Simulation summary

## cubic CaLiPtSn (space group F-43m)
a learned potential, on a structure that the potential relaxed and DFT didn't results
equilibrium volume V_0 from ML force field relaxation only (no DFT relaxation): 18.83 Å³/atom
E_f (MLIP energy and geometry, not DFT-relaxed): -0.697 eV atom⁻¹
MLIP energy above competing phases (MLIP-relaxed structure, no DFT relaxation): 65 meV per atom

## tetragonal BeCd3Te4 (space group I-42m)
r2SCAN meta-GGA results
magnetic moment: 0.00 μB per atom

## hexagonal Ir2RuSn3Th3 (space group P-62m)
r2SCAN meta-GGA results
average volume per atom: 22.6 Å³/atom

## TmAsS (space group Pnma)
r2SCAN meta-GGA results
average volume per atom: 19.9 Å³/atom

## ZrAu2 (space group I4/mmm)
r2SCAN+rVV10 results
theoretical density: 14.50 g/cm3
formation energy ΔE_cp relative to the most competing phases: -36 meV per atom
cohesive energy: 5.18 eV atom⁻¹
density of states at the Fermi level: 0.33 per eV per atom

## NdPtSb (space group P63/mmc)
r2SCAN meta-GGA results
remark: 4f moments left out
magnetic moment: 0.00 μB per atom

## cubic In2Pd(111) slab (space group Fm-3m)
RPBE results
adsorption energy of atomic carbon at the GGA-RPBE level: 4.68 eV
RPBE adsorption energy of CH3: 1.05 eV
RPBE-calculated ΔE_ads(C) − ΔE_ads(CH3): 3.63 eV

## B33 HfPt (space group Cmcm)
DFT (PBE) results
theoretical density: 16.33 g/cm3
formation energy ΔE_cp relative to the most competing phases: -122 meV per atom
cohesive energy: 7.09 eV atom⁻¹
density of states at the Fermi level: 0.45 per eV per atom

## GaSb (dopant: Be, doping density: 10^18.87/cm³, growth: 680 °C at anion share 0.8)
VASP (PBEsol with hybrid band edges) results
remark: in holes, at the solubility limit
log10 of the maximum achievable doping in cm⁻³: 20.02

## L10 AuCu(101) slab (space group P4/mmm)
DFT (PBE) results
surface energy γ: 0.94 J m-2

## Li4Ca3O5 (space group R-3m)
BEEF-vdW results
theoretical energy gap: 4.18 eV

## trigonal Be2MgN2 (space group P-3m1)
r2SCAN meta-GGA results
theoretical density: 3.09 g/cm3
formation energy ΔE_cp relative to the most competing phases: -93 meV per atom
cohesive energy: 4.99 eV atom⁻¹

## cubic Au2GaZr (space group Fm-3m)
a learned potential, on a structure that the potential relaxed and DFT didn't results
equilibrium volume V_0 from ML force field relaxation only (no DFT relaxation): 17.62 Å³/atom
E_f (MLIP energy and geometry, not DFT-relaxed): -0.464 eV atom⁻¹
MLIP energy above competing phases (MLIP-relaxed structure, no DFT relaxation): 84 meV per atom

## orthorhombic lithium disilicate (space group Ccc2)
r2SCAN meta-GGA results
magnetic moment: 0.00 μB per atom

## orthorhombic SSnSr3 (space group Pnma)
r2SCAN meta-GGA results
theoretical density: 3.86 g/cm3
formation energy ΔE_cp relative to the most competing phases: 49 meV per atom
cohesive energy: 3.71 eV atom⁻¹

## monoclinic Cl4In2MgO2 (space group C2/m)
vdW-DF-cx results
theoretical direct band gap: 3.30 eV

## CsErZnSe3 (space group Cmcm), interstitial H
the study of a defect (r2SCAN+rVV10, against HSE06's band edges) results
formation energy of H_i⁺ at the VBM: 0.58 eV
defect formation energy at mid-gap under the most favorable growth conditions: 2.11 eV

## threefold-coordinated oxygen vacancy adjacent to Sn and Zr in polar HfO2 at Δμ(O) = −3 eV
VASP (PBEsol, Makov-Payne) results
first-electron trap depth: 2.71 eV
vertical trap depth of the first electron: 3.87 eV
E_bind: 0.155 eV

## Ba3As2 (space group Cmcm)
HSE06 hybrid DFT results
theoretical direct band gap: 0.07 eV

## trigonal B2Cs3I9 (space group P-3m1)
r2SCAN+rVV10 results
average volume per atom: 43.0 Å³/atom

## orthorhombic B2Ir2Y(111) slab (space group Fddd)
RPBE results
adsorption energy of atomic carbon at the GGA-RPBE level: 2.30 eV

## cubic potassium bromide (space group Pm-3m)
r2SCAN+U ΔSCF, scaled to measurement results
energy of the first 4f → 5d absorption band of Eu²⁺: 3.05 eV
Eu²⁺ 5d–4f emission energy: 2.93 eV

## orthorhombic AgCaSi (space group Pnma)
r2SCAN meta-GGA results
theoretical density: 4.71 g/cm3
formation energy ΔE_cp relative to the most competing phases: 52 meV per atom
cohesive energy: 3.60 eV atom⁻¹
density of states at the Fermi level: 0.44 per eV per atom

## tetragonal Ga2Th3 (space group P4/mbm)
DFT (PBE) results
enthalpy of formation: -0.41 eV atom⁻¹